HSE06 predicts that tetragonal Sr$_3$CaHg$_2$Ge$_2$ (P$\bar{4}$m2, #115) (remark: doubtful: the gap is so narrow that the bands may be inverted) has a CBM effective mass of 0.09 m_0.

WC predicts that Ag2Ga2S3Te (C2) has a CBM effective mass of 0.10 m_0.

SCAN predicts that rhombohedral KIrS$_2$ (R3m, #160) has a CBM effective mass of 0.43 m_0.

PBEsol gives trigonal Rb$_2$KAt$_3$ (P$\bar{3}$m1, #164) a CBM effective mass of 0.26 m_0.

HLE17 predicts that trigonal BaCa$_2$Bi$_2$ (P$\bar{3}$m1, #164) has a CBM effective mass of 0.68 m_0.

PBEsol gives tetragonal SrLi$_2$Te$_2$ (I4/mmm, #139) (remark: doubtful) a CBM effective mass of 0.33 m_0.

OFR2 gives monoclinic Na$_2$YBiO$_4$ (P2/m, #10) a CBM effective mass of 0.46 m_0.

TM predicts that cubic Au$_3$NbTe$_4$ (P$\bar{4}$3m, #215) (remark: doubtful) has a CBM effective mass of 1.15 m_0.

r2SCAN predicts that orthorhombic Rb$_4$AuBr$_3$ (Cmmm, #65) (remark: doubtful) has a CBM effective mass of 0.85 m_0.

r2SCAN gives Cs3RbN6Br2 (P4) (remark: doubtful) a CBM effective mass of 0.74 m_0.

TASK gives rhombohedral TiSeHI (R3m, #160) a CBM effective mass of 1.18 m_0.

vdW-DF3-opt1 gives CdPb3Se2STe (Cm) a CBM effective mass of 0.34 m_0.